Computed values

a shorted capacitor of wurtzite Al0.67Sc0.33N (0001) between Al(111) electrodes, 8 cation planes thick, ordered alloy with zigzag chains of the rarer cation, fcc Al strained to fit the film, abrupt single-domain model, with 1 N removed and 1 O added for each outermost cation at its top interface, polarized away from the top interface by PBEsol on r²SCAN+rVV10 geometries (remark: not checked against measurements; an electrode reconstructed in the reference capacitor; includes any change in the interface's reconstruction) -> energy change from the stoichiometric interface (relative to N2 and O2 at 0 K, uncorrected) -2.28 eV per N replaced